Simulation summary

TiSnSe4 (P3m1), neutral Sn interstitial, 24-atom cell, from the pure elements / DFT (LDA) (remark: doubtful: it includes the strain energy of another functional's geometry) / formation energy E_f -0.05 eV
MgHfTa2O8 (C2), neutral Hf interstitial, 24-atom cell, from the pure elements / SevenNet-0 (machine-learned potential) / formation energy E_f 3.07 eV
ordered WS0.5Se1.5 (P3m1, no. 156), V_Se[0] defect (site 3 of 3), 24-atom supercell, elemental reference states / DFT (PBE) (remark: doubtful: it includes the strain energy of another functional's geometry) / formation energy E_f 2.49 eV
cubic zinc telluride, Zn_Te[0] defect, in the tellurium-rich limit, using a cell of 32 atoms / MACE-MPA-0 (machine-learned potential) / formation energy E_f 3.73 eV
bismuth telluride (Bi2Te3) (R-3m, no. 166), V_Te[0] defect (6-fold site), in-plane strain: -2.25% biaxial, plane: (0001), cell size: 35 atoms, μ_Bi at the Bi-rich limit / PBE+D3(BJ) / formation energy E_f 1.52 eV
Pb2 Pd1 (I4/mcm, no. 140), V_Pd[0] defect, in the lead-rich limit, using a cell of 24 atoms / DFT (PBEsol) / formation energy E_f 0.09 eV
Cd2SSe (P-4m2), neutral S-on-Se antisite, 32-atom cell, from the pure elements / DFT (LDA) (remark: doubtful: it includes the strain energy of another functional's geometry) / formation energy E_f -0.39 eV
α-cuprous aluminum tetrachloride, Cu_i[0] defect, 24-atom supercell, elemental reference states / DFT (r2SCAN) / formation energy E_f 2.81 eV
MgZn2S2Se (P3m1), neutral Mg interstitial, 24-atom cell, from the pure elements / revTPSS (remark: doubtful: it includes the strain energy of another functional's geometry) / formation energy E_f 1.59 eV
ordered Sn0.125Si0.875 (P-43m, no. 215), Si_Sn[0] defect, in the tin-rich limit, using a cell of 32 atoms / DFT (LDA) (remark: doubtful: it includes the strain energy of another functional's geometry) / formation energy E_f -0.36 eV
AlTaO4 (Pbcn), neutral Ta-on-Al antisite, 48-atom cell, from the pure elements / DFT (r2SCAN) (remark: doubtful) / formation energy E_f 3.77 eV
Al1 In5 Pt3 (P3m1, no. 156), V_In[0] defect (site 2 of 5), 36-atom supercell, elemental reference states / DFT (PBEsol) (remark: doubtful) / formation energy E_f 1.74 eV
dinickel silicide (Ni2Si) (Fm-3m, no. 225), Si_i[0] defect, in the nickel-rich limit, using a cell of 24 atoms / DFT (PBE) / formation energy E_f 1.14 eV
Mn3P2 (C2/m), neutral P vacancy (7-fold site), 30-atom cell, P-rich / DFT (PBE) / formation energy E_f 2.68 eV
WS3 (Imma), neutral Li interstitial, 32-atom cell, S-rich / DFT (PBEsol) / formation energy E_f -1.84 eV
Al1 Li1 O6 Sn2 (R3, no. 146), Li_Sn[0] defect (site 1 of 2), 40-atom supercell, elemental reference states / PET-OMat-S (machine-learned potential) / formation energy E_f 4.58 eV